First-principles data

A neutral tin vacancy (V(Sn)) in Sn2CaBa3 (space group Ibam, orthorhombic) (tin chemical potential at its upper limit) was studied in r²SCAN, where its formation energy equals 2.70 eV.

The (100) surface of half-Heusler TiCoSb (space group F-43m) (ending in half a plane of Co over TiSb, from the bulk band edges) was studied in r²SCAN, where its electron affinity equals 3.16 eV.

Within HSE, Sn on In's site next to a vacancy of Ga in CuAu-I ordered InGaAs2 (space group P-4m2) (an ordered alloy) (remark: Sn_In–v_Ga can rearrange into a lower defect) is found to have a net spin moment (charge -1) of 1 μB and a net spin moment (charge -2) of 0 μB.

The complex formed by a germanium dopant on a lanthanum site and a germanium dopant on a lanthanum site (Ge(La)–Ge(La)) in A-lanthana was studied in PBE0, where its transition level above valence band (+2/0) equals 3.35 eV and its transition level above valence band (0/-2) equals 3.95 eV.

the (101) ZnV8 surface (space group I4/mmm, tetragonal) (outermost layer 3 V, subsurface V2Zn) was studied in r²SCAN, where its surface energy equals 2.42 J/m².

The (100) facet of SnTe (tin(II) telluride) (space group Pnma, orthorhombic) (outermost layer Sn, subsurface Te, from the bulk band edges) was studied in r2SCAN+rVV10, where its electron affinity equals 4.03 eV. Measurements on SnTe (cubic, Fm-3m) find an electron affinity of 4.5 eV (298 K).

Within r2SCAN+U, IrNiLa2O6 (space group P2_1/c, monoclinic) is found to have a computed least direct gap of 0.19 eV.

the (10-10) SrBa2O3 surface (space group P-3m1, trigonal) (outermost layer BaO, subsurface SrO) was studied in r²SCAN, where its surface energy equals 1.05 J/m².